Calculated properties

At the HSE06 on r2SCAN geometries level, an In atom (bonded to 4 O; 3.60 Å from the defect) at an O vacancy (charge 0; the missing O was bonded to 4 In; nearest metals In at 1.9 Å, In at 2.0 Å, In at 2.4 Å, In at 2.5 Å and In at 3.6 Å) in amorphous In2O3 (remark: such values missed their lab check, which had only other elements; a learned potential made the glass; it may ionize in a larger cell) shows a QCC C_Q for In-115 of 276 MHz.

At the LAK on r2SCAN geometries level, an In atom (bonded to 5 O at 2.06 to 2.40 Å) in amorphous In-Ga-Zn-O (In:Ga:Zn = 3:2:1) (no defects, quench #6) (remark: such values missed their lab check, which had only other elements; a learned potential made the glass) shows a QCC C_Q for In-115 of 137 MHz.